When CsMgP (space group P4/nmm) is calculated with r2SCAN+rVV10, the m*_DOS (electrons) is 0.56 m_e, the effective conduction band density of states (300 K) is 1e+19 per cm³, the energy distance from the lowest conduction band to the next is 0.63 eV, the hole effective mass mh* is 1.0 m_e, the DOS effective mass m*_DOS (holes) is 3.0 m_e and the valence-band effective DOS at 300 K is 1.3e+20 per cm³.

When Ca2 Mo1 O6 Ta1 (space group #12) is calculated with r2SCAN+U shifted to the HSE06 gap, the refractive index extrapolated to infinite wavelength is 2.23, the high-frequency dielectric constant ε∞ is 4.95, the index of refraction n for 589 nm light is 2.35, the birefringence in the long-wavelength limit is 0.029, the birefringence at 589 nm is 0.048 and the optical absorption edge at 1 μm⁻¹ (direct transitions only) is 2.99 eV.